{"formula": "SnZrTiS2Se4", "sg": "Cm", "xc": "rVV10", "electronic DOS in a window of about ±0.4 eV centered on the Fermi energy [states/eV per atom]": 0.222, "Γ-point frequency of the computational cell's topmost phonon branch [cm-1]": 308.7}
{"formula": "Y6AlGaSe4", "sg": "C2/m", "case": "+1.5% biaxial strain in the (001) plane", "xc": "DFT-LDA", "electronic DOS in a window of about ±0.4 eV centered on the Fermi energy [states/eV per atom]": 0.303, "E_strain [meV atom⁻¹]": 3.760, "mean in-plane stress σ∥ (positive = tensile) [GPa]": 1.680}
{"formula": "intermetallic Co2RhNi3Mg6", "sg": "Immm", "case": "-2% (001) biaxial strain", "xc": "HSE06 hybrid DFT", "electronic DOS in a window of about ±0.4 eV centered on the Fermi energy [states/eV per atom]": 0.353, "E_strain [meV atom⁻¹]": 7.621, "mean in-plane stress σ∥ (positive = tensile) [GPa]": -4.887}
{"formula": "Fe2NiZnC (iron nickel zinc carbide)", "sg": "P4/mmm", "xc": "HSE06 hybrid DFT", "electronic DOS in a window of about ±0.4 eV centered on the Fermi energy [states/eV per atom]": 0.232, "spin polarization near EF [%]": -23.45, "maximum atom-resolved spin moment [μ_B]": 2.857}
{"formula": "Ag2FeBr4 (silver iron bromide)", "sg": "Cmmm", "xc": "WC", "electronic DOS in a window of about ±0.4 eV centered on the Fermi energy [states/eV per atom]": 0.434, "spin polarization near EF [%]": -98.85, "maximum atom-resolved spin moment [μ_B]": 3.376}
{"formula": "intermetallic LiSn", "sg": "P2/m", "xc": "DFT-LDA", "electronic DOS in a window of about ±0.4 eV centered on the Fermi energy [states/eV per atom]": 0.292}
{"formula": "Cu4AlGaS6 (copper aluminum gallium sulfide)", "sg": "Cm", "xc": "MS-B86bl", "electronic DOS in a window of about ±0.4 eV centered on the Fermi energy [states/eV per atom]": 0.519}
{"formula": "AuNiO2 (gold nickel oxide)", "sg": "R-3m", "xc": "r2SCAN+rVV10", "electronic DOS in a window of about ±0.4 eV centered on the Fermi energy [states/eV per atom]": 0.448, "spin polarization near EF [%]": 68.89, "maximum atom-resolved spin moment [μ_B]": 1.141}
{"formula": "Fe2InPb", "sg": "Imm2", "xc": "SOGGA11", "electronic DOS in a window of about ±0.4 eV centered on the Fermi energy [states/eV per atom]": 0.785, "spin polarization near EF [%]": -32.48, "maximum atom-resolved spin moment [μ_B]": 2.090, "mixing energy relative to FeIn and FePb in the P6/mmm structure [meV atom⁻¹]": -39.21}
{"formula": "IrSi2", "sg": "Cmce", "xc": "DFT (PBEsol)", "electronic DOS in a window of about ±0.4 eV centered on the Fermi energy [states/eV per atom]": 0.244, "VRH shear modulus G [GPa]": 83.75, "Hill Young's modulus EH [GPa]": 221.8, "Voigt-Reuss-Hill Poisson ratio ν_VRH": 0.324, "longitudinal acoustic velocity (polycrystalline average) [km/s]": 5.853, "polycrystalline shear wave velocity [km/s]": 2.985}
{"formula": "LaHg3Si (lanthanum mercury silicide)", "sg": "Fmm2", "xc": "DFT-LDA", "electronic DOS in a window of about ±0.4 eV centered on the Fermi energy [states/eV per atom]": 0.335}
{"formula": "PbCdGeO4", "sg": "Pmc21", "xc": "DFT-LDA", "electronic DOS in a window of about ±0.4 eV centered on the Fermi energy [states/eV per atom]": 0.132}
{"formula": "V3Hf3C2N4", "sg": "P3m1", "case": "with the lattice vectors of Ti3V3C2N4", "xc": "N12", "electronic DOS in a window of about ±0.4 eV centered on the Fermi energy [states/eV per atom]": 0.412}
{"formula": "intermetallic Nb2VCu2", "sg": "Fmmm", "xc": "DFT (PBEsol)", "remark": "doubtful: it relaxed to a cell whose proportions differ from the given one's by over 8%", "electronic DOS in a window of about ±0.4 eV centered on the Fermi energy [states/eV per atom]": 0.670}
{"formula": "fluorite-type SnO2", "sg": "Fm-3m", "xc": "optPBE-vdW", "electronic DOS in a window of about ±0.4 eV centered on the Fermi energy [states/eV per atom]": 0.303}
{"formula": "intermetallic Mg3Hf3NiPd5", "sg": "Cmm2", "case": "at 16 GPa", "xc": "vdW-DF3-opt2", "electronic DOS in a window of about ±0.4 eV centered on the Fermi energy [states/eV per atom]": 0.642}
{"formula": "PtGe2 (platinum digermanide)", "sg": "Fm-3m", "xc": "HSE06 hybrid DFT", "remark": "doubtful", "electronic DOS in a window of about ±0.4 eV centered on the Fermi energy [states/eV per atom]": 0.298}
{"formula": "CuS (cupric sulfide)", "sg": "P63mc", "case": "-1.2% (0001) biaxial strain", "xc": "r2SCAN meta-GGA", "electronic DOS in a window of about ±0.4 eV centered on the Fermi energy [states/eV per atom]": 0.751, "E_strain [meV atom⁻¹]": 2.074, "mean in-plane stress σ∥ (positive = tensile) [GPa]": -1.509}
{"formula": "HfTiB4", "sg": "P6/mmm", "case": "1 + 1 superlattice", "xc": "WC", "remark": "doubtful: the average over energy may be far from the value at the Fermi level itself, and can even change the other way", "electronic DOS in a window of about ±0.4 eV centered on the Fermi energy [states/eV per atom]": 0.126}
{"formula": "Pt2S2SeTe", "sg": "P1", "xc": "HSE06+D3(BJ)", "electronic DOS in a window of about ±0.4 eV centered on the Fermi energy [states/eV per atom]": 0.176}
{"formula": "intermetallic Ru6ZnGaSn4", "sg": "P6/mmm", "xc": "optB86b-vdW", "electronic DOS in a window of about ±0.4 eV centered on the Fermi energy [states/eV per atom]": 1.161, "spin polarization near EF [%]": -8.25, "maximum atom-resolved spin moment [μ_B]": 0.482}
{"formula": "Y6P3TeS2", "sg": "C2/m", "case": "shear strain of +3.38% between the [100] and [010] directions", "xc": "DFT (PBEsol)", "electronic DOS in a window of about ±0.4 eV centered on the Fermi energy [states/eV per atom]": 0.332, "E_strain [meV atom⁻¹]": 4.805, "τ_shear [GPa]": 2.009}
{"formula": "Zr3NbPd8", "sg": "C2/m", "xc": "HSE06 hybrid DFT", "electronic DOS in a window of about ±0.4 eV centered on the Fermi energy [states/eV per atom]": 0.383}
{"formula": "In2Ni4Ir2BC", "sg": "I4/mmm", "xc": "DFT (PBEsol)", "electronic DOS in a window of about ±0.4 eV centered on the Fermi energy [states/eV per atom]": 0.515, "VRH shear modulus G [GPa]": 47.76, "Hill Young's modulus EH [GPa]": 133.6, "Γ-point frequency of the computational cell's topmost phonon branch [cm-1]": 859.7, "mixing energy relative to IrNi2InB and IrNi2InC in the P4/mmm structure [meV atom⁻¹]": -0.687, "Voigt-Reuss-Hill Poisson ratio ν_VRH": 0.398}